Computed values

monoclinic hafnia [P2_1/c], phosphorus dopant on a hafnium site (P_{Hf}), charge 0, spin 1/2, about C1 symmetry, nucleus: O with 1 P at 1.59 Å and 2 Hf at 2.19 to 2.22 Å, 1.59 Å from the atom with the most spin by HSE06 (remark: this charge is never the stable one) => principal component of A(¹⁷O) with the smallest absolute value -8.27 MHz, ¹⁷O HFC principal value Aii (second largest in magnitude) -8.86 MHz, ¹⁷O HFC principal value Aii (greatest in magnitude) -50.8 MHz, core contribution to the ¹⁷O Fermi contact term 11.0 MHz
alpha-quartz SiO2 [P3221], Sn on Si's site next to interstitial O, charge +1, spin 1/2, about C1 symmetry, nucleus: O with 1 O at 1.32 Å and 1 Si at 1.74 Å, 1.32 Å from the atom with the most spin by HSE06 => principal component of A(¹⁷O) with the smallest absolute value 34.4 MHz, ¹⁷O HFC principal value Aii (second largest in magnitude) 38.4 MHz, ¹⁷O HFC principal value Aii (greatest in magnitude) -182 MHz, core contribution to the ¹⁷O Fermi contact term 58.7 MHz